- Ba2BiVO6 (barium bismuth vanadium oxide) (space group Cmc21, No. 36): DFT-r2SCAN K_0 43 GPa
- KZnP (potassium zinc phosphide) (space group P63/mmc, No. 194), (0001)-oriented surface: DFT-r2SCAN surface energy γ 0.52 J m⁻²
- LiSrAs (lithium strontium arsenide) (space group P63/mmc, No. 194): DFT-r2SCAN modulus of rigidity 37 GPa, modulus of elasticity 85 GPa
- Sc4TaC4 (scandium tantalum carbide) (space group C2/m, No. 12): DFT-PBEsol K_0 159 GPa
- Ag2HgSiS4 (space group I-4, No. 82): DFT-HSE06 computed energy gap 1.95 eV
- Ti10Cd2PbB16 (titanium cadmium lead boride) (space group P3m1, No. 156): DFT-r2SCAN total magnetic moment per atom 0.00 μ_B/atom
- Nb3Sn2C2 (niobium tin carbide) (space group R-3m, No. 166): DFT-r2SCAN ρ 8.20 g/cc, decomposition energy (negative if stable) 92 meV per atom, cohesion energy 6.26 eV per atom, density of states at the Fermi level 0.51 per eV per atom
- Nd2CdTe4 (neodymium cadmium telluride) (space group Fd-3m, No. 227): DFT-r2SCAN (remark: 4f moments left out) total magnetic moment per atom 0.00 μ_B/atom
- Hf6Cd4Tl2N3 (space group C2/m): DFT (LDA) volume 16.9 Å3/atom
- TlNbO3 (space group P21/c): r²SCAN+rVV10 volume 15.0 Å3/atom
- intermetallic Ti17Ir18Sn (space group P4/mmm, No. 123): DFT-r2SCAN volume 15.0 Å3/atom
- Li15Mg3N7 (space group P3m1): DFT-r2SCAN total magnetic moment per atom 0.00 μ_B/atom
- Ba20Bi3Sc8O28 (barium bismuth scandium oxide) (space group P4/mmm, No. 123): DFT-r2SCAN formation energy per atom -3.00 eV per atom
- SrLaHf2N4 (strontium lanthanum hafnium nitride) (space group R-3m, No. 166), (0001)-oriented surface: DFT-r2SCAN surface energy γ 1.40 J m⁻²
- RbInTe2 (rubidium indium telluride) (space group C2/c, No. 15), (11-2)-oriented surface: r²SCAN+rVV10 surface energy γ 0.34 J m⁻²
- SiSe2 (silicon diselenide) (space group P21/c, No. 14): HSE06+D3 computed energy gap 3.15 eV; vs measured: SiSe2 (phase not stated): band gap = 2.4 eV
- K2TaSe2 (potassium tantalum selenide) (space group P63/mmc, No. 194): r²SCAN+rVV10 E_exf 47.1 meV Å⁻², E_exf (no vdW term) 40.5 meV Å⁻²
- Cd5In2Sn5O18 (cadmium indium tin oxide) (space group P21/m, No. 11): DFT-r2SCAN ρ 7.60 g/cc, decomposition energy (negative if stable) 28 meV per atom, cohesion energy 4.24 eV per atom
- Ba4GeP4 (space group P-43n, No. 218), (210)-oriented surface: r²SCAN+rVV10 (remark: may be polar) surface energy γ 0.76 J m⁻²
- KSc3Hf2N6 (space group P-3m1), face: (0 1 4): DFT-r2SCAN area fraction of {014} facets in the Wulff shape 69 %
- intermetallic La3ScNi4 (space group Pm, No. 6): DFT-r2SCAN volume 20.8 Å3/atom
- KHTe2O6F2 (space group P1, No. 1), (010)-oriented surface: r²SCAN+rVV10 surface energy γ 0.30 J m⁻²
- NaTlCd2Te4 (space group I-42m): DD-r²SCANH with spin-orbit coupling computed energy gap 1.28 eV
- intermetallic Nb10ZnAl4 (space group P42/mnm, No. 136), (310)-oriented surface: DFT-r2SCAN surface energy γ 2.39 J m⁻²